Simulation summary

Ga4Al3InAs6Sb2 in #8, -1.2% [100] uniaxial strain by DFT (PBEsol) => theoretical smallest direct gap 0.171 eV
wolframite-type ScTaO4 in #13, [010] axis strained by +2.4%, remaining dimensions unchanged by M06-HF => theoretical smallest direct gap 12.75 eV
SnAlF5 in #71 by DFT (PBEsol) => theoretical smallest direct gap 4.223 eV
Al2Te3 in #109 by hybrid DFT (HSE06) => theoretical smallest direct gap 2.678 eV, shear modulus (Hill average) 12.35 GPa, Young's modulus (Hill average) 30.63 GPa, elastic constant C11 51.70 GPa, elastic constant C12 10.09 GPa, elastic constant C13 6.86 GPa [expt.: Al2Te3 (hexagonal, P63mc): band gap 2.3 eV]
Sn3Si5 in #25 by r2SCAN0 => theoretical smallest direct gap 1.123 eV
TiSn2Se6, nanosheet, ε_biax = +4% in plane by BLYP => theoretical smallest direct gap 0.441 eV
YAlTa2O8 in #82 by hybrid DFT (HSE06) => theoretical smallest direct gap 5.054 eV
Ba2Si3O8 in P21, +1.5% biaxial strain in the (001) plane by GW (G0W0@PBEsol) => theoretical smallest direct gap 6.683 eV